compound; symmetry; case; expt.; theory; remark; result
rhombohedral TaBiCd2O6; R-3, No. 148; -; -; DFT-PBE; -; lowest optical phonon at the zone centre (negative if imaginary) -50.15 cm⁻¹
cubic PbY3C; Pm-3m, No. 221; -; -; DFT-PBE; -; "density of states within about 0.2 eV of the Fermi level 0.468 states/eV per atom; shear modulus (Hill average) 59.27 GPa; Young's modulus (Hill average) 141.8 GPa; elastic constant C11 168.1 GPa; elastic constant C12 32.73 GPa; elastic constant C44 54.23 GPa"
tetragonal GaLiCs2I6; P4/mmm, No. 123; -; -; SevenNet-l3i5 (machine-learned potential); without LO-TO splitting; highest zone-center phonon 155 cm⁻¹
monoclinic IrPdPt2Si4; Pm, No. 6; -; -; DFT-PBEsol; -; "density 11.41 g/cm³; mean distance to the nearest neighbour 2.407 Å; lattice constant a 5.476 Å; lattice constant b 3.558 Å; lattice constant c 5.983 Å; β of the conventional cell 90.19 °"
TiMoIrAg; Pmm2; -; -; PET-OMat-S (machine-learned potential); -; volume 15.7 Å³ per atom
rhombohedral Ni9La2Mg; R3m, No. 160; -; -; DFT-PBE; -; largest spin moment on one atom 0.240 μB
orthorhombic BiZnCu6; Pmm2, No. 25; -; -; SevenNet-l3i5 (machine-learned potential); -; volume 14.5 Å³ per atom
tetragonal SnTi2PbS6; P4/mmm, No. 123; -; -; DFT-PBE; -; formation energy -0.71 eV per atom
monoclinic CoFe2Mn; C2/m, No. 12; -; -; SevenNet-0 (machine-learned potential); "doubtful: it relaxed to a cell whose proportions differ from the given one's by over 8%; without LO-TO splitting"; highest zone-center phonon 359 cm⁻¹
trigonal W2SSeTe2; P3m1, No. 156; biaxial ε∥ = +1.5%, (0001) plane; -; r2SCAN+D3(BJ); -; computed smallest direct gap 1.013 eV
Cd2Zn8S8TeSe; Pm; -0.75% uniaxial strain along [100]; -; PET-OMat-S (machine-learned potential); -; "energy relative to the unstrained cell 0.278 meV/atom; uniaxial stress, positive in tension -0.525 GPa"
tetragonal Ga3As2Sb; I-4m2, No. 119; -; -; DFT-PBEsol; -; volume 24.6 Å³ per atom
orthorhombic Nb2S5; Pmmn, No. 59; -; -; DFT-r2SCAN; -; "hole mass (harmonic mean over directions) 1.398 m_e; shear modulus (Hill average) 5.92 GPa; Young's modulus (Hill average) 15.95 GPa; Poisson's ratio (Hill average) 0.347; longitudinal speed of sound in a polycrystal 2.997 km/s"
fluorite-type SnO2; Fm-3m; on the lattice of ZrO2; unstrained SnO2 (P42/mnm): band gap = 3.6 eV (0 K); DFT-r2SCAN; -; computed band gap 0.72 eV
orthorhombic GaIn2PAs2; Immm, No. 71; 2 GPa; -; DFT (LDA); -; density of states within about 0.2 eV of the Fermi level 0.515 states/eV per atom
tetragonal AuMn3La2Si4; P-4m2, No. 115; biaxial ε∥ = +1.5%, (001) plane; -; DFT-PBE; -; magnetic moment 0.57 μB per atom